Task: estimate the transition-state theory on optB88-vdW//r2SCAN+rVV10 (no better than guessing on published processes) result for the initial uptake of MoCl5 after the inhibitor iodoethane (100 Pa; a full layer wherever it stays) on bare W(110) versus amorphous Si₃N₄ with 4.3 NH₂ and 4.3 NH per nm² (partial pressure of the precursor: 10 Pa) (remark: r2SCAN+rVV10 missed its lab check on sticking probabilities; first steps on ideal surfaces, not a film's selectivity; one patch of a glass that a learned potential made; the limits are for a further step that takes 1 s or no time; the slab has a lower form; this approach missed its lab check on selectivity; uptake on Si3N4 may be too high; uptake on W(110) is rough).
Answer: lower limit of log10 of the uptake rate on W(110) over that on Si3N4 (400 °C) -3.5, lower limit of log10 of the uptake rate on W(110) over that on Si3N4 (550 °C) -5.9, upper limit of log10 of the uptake rate on W(110) over that on Si3N4 (400 °C) 0.0 and upper limit of log10 of the uptake rate on W(110) over that on Si3N4 (550 °C) 0.4